Formula; Case; Theory; Remark; Result
GeSe2 with an amorphous structure; reaction Se-Se + CH3OH → Se-OCH3 + H-Se of one molecule with one Se-Se bond, at one typical 2.35 Å bond, attacked Se bonded to 1 Se and 1 Ge, leaving Se bonded to 1 Se and 1 Ge at 100° to the bond; transition-state theory on r2SCAN+rVV10; "not checked against measurements; a learned potential made the glass; the highest of 2 saddles; no tunnelling or back reaction"; "log10 of the prefactor in s⁻¹ (including the zero-point term, 25 °C) 14.7; log10 of the rate constant in s⁻¹ (once the molecule is beside the bond, 400 °C) -5.4; log10 of the rate per bond in s⁻¹ (in equilibrium with the gas at 1 bar, 400 °C) -10.2; log10 of the prefactor in s⁻¹ (including the zero-point term, 400 °C) 13.3; log10 of the rate constant in s⁻¹ (once the molecule is beside the bond, 900 °C) 2.2; log10 of the rate per bond in s⁻¹ (in equilibrium with the gas at 1 bar, 900 °C) -3.7"
hydrogenated amorphous silicon-carbon alloy (a-SiC:H) with 42 at.% H (model composition Si40C44H60); reaction Si-H + H2S → Si-SH + H2 of one molecule with one Si-H bond, scissile bond 1.49 Å, one site picked for a low-lying TS, Si reaction center bound to 1 H and 3 C, departing H bound to 1 Si; transition-state theory on r2SCAN+rVV10; "not checked against measurements; the glass is a bond-switching model; no tunnelling or back reaction"; log10 of the prefactor in s⁻¹ (including the zero-point term, 900 °C) 12.7
BPSG dielectric containing three boron and two phosphorus atoms per 14 silicon atoms (represented by Si28B6P4O75); reaction P-O + HCl → P-Cl + H-O of one molecule with one P-O bond, one representative bond, r = 1.57 Å, attacked atom P (neighbors O ×4), leaving atom O (neighbors P ×1, Si ×1, bond angle 123°); transition-state theory on r2SCAN+rVV10; "not checked against measurements; the glass is a bond-switching model; no tunnelling or back reaction"; "log10 of the prefactor in s⁻¹ (including the zero-point term, 25 °C) 12.3; log10 of the prefactor in s⁻¹ (including the zero-point term, 400 °C) 12.4; log10 of the prefactor in s⁻¹ (including the zero-point term, 900 °C) 12.4"
amorphous carbon-doped silicon oxide (SiCOH) with a methyl/Si molar ratio of one third (represented by Si30C10O55H30); reaction Si-CH3 + CH3OH → Si-OCH3 + CH4 of one molecule with one Si-CH3 bond, scissile bond of 1.83 Å chosen to give a low-energy transition structure, attacked Si center bearing 3 O and 1 C, departing C bearing 3 H and 1 Si, angled 108°, 112° and 113° from that bond; transition-state theory on r2SCAN+rVV10; "not checked against measurements; the glass is a bond-switching model; no tunnelling or back reaction"; "log10 of the prefactor in s⁻¹ (including the zero-point term, 25 °C) 13.7; log10 of the rate constant in s⁻¹ (once the molecule is beside the bond, 400 °C) -1.4; log10 of the rate per bond in s⁻¹ (in equilibrium with the gas at 1 bar, 400 °C) -5.3; log10 of the prefactor in s⁻¹ (including the zero-point term, 400 °C) 12.5; log10 of the rate constant in s⁻¹ (once the molecule is beside the bond, 900 °C) 4.2; log10 of the rate per bond in s⁻¹ (in equilibrium with the gas at 1 bar, 900 °C) -0.8"